DFT results

Calculations on BO* → B* + O* on Ru(0001) with optB88-vdW//rev-vdW-DF2 (remark: the same calculation in rev-vdW-DF2 missed its lab check) yield an activation energy (E_a) relative to the adsorbed reactant state of 1.95 eV. With RPBE//rev-vdW-DF2, we obtain for the reaction MoF5* → MoF4* + F* on Mo(110) precovered with 23.2 B per nm² (1.12 nm² cell) (remark: a ligand has nearly left the adsorbed molecule; the saddle has no imaginary mode on a rigid slab) an activation energy (E_a) relative to the adsorbed reactant state of 0.02 eV.